With r2SCAN+rVV10, we obtain for C13H8BrNO3S in P-1 a formation energy per atom of -0.03 eV/atom.
With r²SCAN, we obtain for Rh2MnSi in P4/mmm, tetragonal a formation energy per atom of -0.74 eV/atom.
Calculations on U2Cm3O10 in Cm, monoclinic with r2SCAN+U yield a formation energy per atom of -3.58 eV/atom.
With r2SCAN+rVV10, we obtain for K5TlCl6 in C2/m a formation energy per atom of -2.10 eV/atom.
With r²SCAN, we obtain for calcium pyroborate (Ca2B2O5) in P2_1/c, monoclinic a formation energy per atom of -3.06 eV/atom. Measurements on it find a formation enthalpy of -2734.4 kJ/mol (298 K).
Calculations on Pb4LuSb3O13 in R3m with r²SCAN yield a formation energy per atom of -1.81 eV/atom.
Calculations on Sc4Co2In5 in P2/m, monoclinic with r²SCAN yield a formation energy per atom of -0.44 eV/atom.
Calculations on CsCuScF6 in Imma, orthorhombic with r²SCAN yield a formation energy per atom of -3.21 eV/atom.
Calculations on Tl2ReBr6 in P-1, triclinic with r2SCAN+rVV10 yield a formation energy per atom of -0.70 eV/atom.
Calculations on Rb3Na3CaBr8 in R-3m with r2SCAN+rVV10 yield a formation energy per atom of -1.96 eV/atom.
Calculations on BaHfBr6 in C2/m with r2SCAN+rVV10 yield a formation energy per atom of -1.89 eV/atom.
Calculations on PtGe2Te2S2 in C2/m with r2SCAN+rVV10 yield a formation energy per atom of -0.29 eV/atom.
With r2SCAN+rVV10, we obtain for ZnH2SBr2 in Cmc2_1, orthorhombic a formation energy per atom of -0.51 eV/atom.
With r²SCAN, we obtain for W2Zn9Ga3 in P-3m1, trigonal a formation energy per atom of -0.04 eV/atom.
Calculations on Fe3Ni3Rh2 in Pmmm, orthorhombic with r²SCAN yield a formation energy per atom of -0.11 eV/atom.
Calculations on Mg10In6Ga in P-31m, trigonal with r²SCAN yield a formation energy per atom of -0.08 eV/atom.